{"formula": "ordered AlP₀.₂As₀.₆Sb₀.₂", "sg": "C222", "case": "ordering with C2 symmetry, 40% of pairs unlike", "xc": "GFN1-xTB (tight binding)", "cell volume per atom [Å^3/atom]": 22.2}
{"formula": "YPdGa", "sg": "P6̄2m", "case": "biaxially strained by -2.4% in the (0001) plane", "xc": "r²SCAN", "cell volume per atom [Å^3/atom]": 19.4}
{"formula": "ordered Hg₀.₅Cd₀.₅Se₀.₅Te₀.₅", "sg": "P3m1", "case": "uniaxially strained by +2.4% along [11̄00]", "xc": "PET-MAD-S 1.6 (machine-learned potential)", "energy difference ΔE with respect to the unstrained lattice [meV/atom]": 1.806, "uniaxial stress (+ tensile, − compressive) [GPa]": 0.832}
{"formula": "RbCaVI₂Cl₄", "sg": "C2", "case": "collinear AFM, moments changing sign from one (010) plane to the next", "xc": "r²SCAN", "magnetization M [μB/atom]": 0.00}
{"formula": "ordered Cs₂Cd₀.₅Zn₀.₅Sn", "sg": "C2/m", "xc": "SG4", "incompressibility [GPa]": 12}
{"formula": "B2 RhGa", "sg": "Pm-3m", "xc": "r²SCAN", "crystallographic density D_x [g/cm³]": 10.57, "average nearest-neighbour interatomic distance [Å]": 2.602, "unit-cell edge length a [Å]": 3.004, "average nearest-neighbor distance at the 8-coordinate Rh site [Å]": 2.602, "experiment": "a = 3.006 Å (B2)"}
{"formula": "C22H14N2O2S", "sg": "C2/c", "case": "-0.8% biaxial strain in the (100) plane", "xc": "r2SCAN+D4", "remark": "doubtful", "electron effective mass m* [m_0]": 3.70}
{"formula": "Ag2SnBiTe4", "sg": "Imma", "case": "Imma order with 62% unlike pairs", "xc": "PBEsol", "cell volume per atom [Å^3/atom]": 27.7}
{"formula": "Mo₃Pt₁₂Al", "sg": "P4/mmm", "case": "at the lattice parameters of Cr₃Pt₁₂Al", "xc": "PBEsol+DMFT", "largest screened d-shell local moment in the paramagnetic phase [Bohr magnetons]": 0.916, "largest instantaneous d-shell magnetic moment [Bohr magnetons]": 1.995, "quasiparticle mass enhancement 1/Z": 1.317}
{"formula": "Ba₂HfOS₃", "sg": "Immm", "case": "biaxially strained by +1% in the (001) plane", "xc": "HSE06", "computed minimum direct band gap [eV]": 2.663, "energy difference ΔE with respect to the unstrained lattice [meV/atom]": 2.712, "mean in-plane normal stress in the tension-positive convention [GPa]": 1.913}
{"formula": "ordered Ag₃Al₀.₅In₁.₅", "sg": "Cm", "xc": "PBEsol", "cell volume per atom [Å^3/atom]": 18.4}
{"formula": "In3Ga2P2As3", "sg": "Imm2", "case": "-1.2% biaxial strain in the (010) plane", "xc": "PET-OMat-S (machine-learned potential)", "cell volume per atom [Å^3/atom]": 25.5}